When TaCu2KS4 [Ama2, No. 40] is calculated with HSE06, the calculated least direct gap is 3.07 eV, the calculated band gap with spin-orbit coupling is 3.02 eV and the calculated least direct gap with spin-orbit coupling is 3.05 eV.
When ZnCdO2 [R3m, No. 160] is calculated with r2SCAN shifted to the HSE06 gap, the refractive index at long wavelengths is 2.21, the electronic permittivity is 4.87, the refractive index at 589 nm is 2.23, the birefringence at long wavelengths is 0.053, the birefringence at 589 nm is 0.162 and the onset of direct absorption at 1 per μm is 1.41 eV.
We ran r2SCAN on ZnRh5Fe2B2 [P4/mbm, No. 127] and found that its states at the Fermi level per eV per atom of its element (Fe 3d) is 0.72, its states at the Fermi level per eV per atom of its element (Rh 4d) is 0.29, its states at the Fermi level per eV per atom of its element (Zn 3d) is 0.016 and its states at the Fermi level per eV per atom of its element (B 2p) is 0.098.
When Ni2FeTi3 [Cmmm, No. 65] is calculated with r2SCAN, the mean spins within spheres (Fe) is 1.71 μB.
When Tl2Cu2S3 [Pnma] is calculated with r2SCAN, the electron effective mass is 0.56 m_e.
We ran r2SCAN on Ni2Sc3 [R-3, No. 148] and found that its interband ε2 (0.5 eV) is 87, its interband ε2 (0.75 eV) is 57, its interband ε2 (1 eV) is 41, its interband ε2 (1.25 eV) is 30, its interband ε2 (1.5 eV) is 23 and its interband ε2 (2 eV) is 20.
When YAgLi2Br6 [C2, No. 5] is calculated with r2SCAN+rVV10, the field gradient Vzz (Ag) is -0.96 ×10²¹ V/m², the field gradient's asymmetry (Ag) is 0.95, the field gradient Vzz (Y) is 1.54 ×10²¹ V/m² and the field gradient's asymmetry (Y) is 0.38.
We ran r2SCAN on Mg3CuZn2 [Cmmm] and found that its absorption of a small sphere in water (400 to 700 nm) is 7.8 μm²/μm³ and its absorption of a small sphere in water (700 to 1350 nm) is 1.6 μm²/μm³.
We ran r2SCAN on Zn4CuPtLa2 [Amm2, No. 38] and found that its states at the Fermi level is 0.41 per eV per atom.
We ran r2SCAN+rVV10 on YCe3Rb4S8 [R-3m, No. 166] and found that its magnetic moment is 0.06 μB/atom.
When MnWMoO6 [Pc] is calculated with r2SCAN+U, the bulk over shear modulus is 2.30, the longitudinal sound speed is 6.54 km/s, the transverse sound speed is 3.43 km/s, the mean sound speed is 3.84 km/s, the Debye temperature is 505 K and the minimum lattice thermal conductivity is 1.5 W/(m K).
When SnPaSe3 [P2_1/m, No. 11] is calculated with r2SCAN+rVV10, the electron effective mass is 0.61 m_e.